DFT results

[r²SCAN] SrPbZr2O6 [P4/mmm, #123] (remark: doubtful): electron effective mass m* = 0.82 m0
[LAK] lanarkite-type dilead molybdate, -1% uniaxial strain along [010]: electron effective mass m* = 1.02 m0
[GGA-PBEsol] Li2TaNbO6 [R-3, #148], +2.4% biaxial strain in the (0001) plane, other dimensions held: electron effective mass m* = 0.58 m0
[rev-vdW-DF2] In2S3 [Cc]: electron effective mass m* = 0.19 m0
[MS2] Cd2ZnSeTe2 [P3m1, #156]: electron effective mass m* = 0.09 m0
[r²SCAN] GaIn2BN4 [Pm, #6]: electron effective mass m* = 0.14 m0
[r²SCAN] potassium hexabromoselenate [Fm-3m, #225], -1% uniaxial strain along [111] (remark: doubtful): electron effective mass m* = 0.36 m0
[DFT-LDA] SrCaZr2O6 [P4/mmm, #123]: electron effective mass m* = 0.48 m0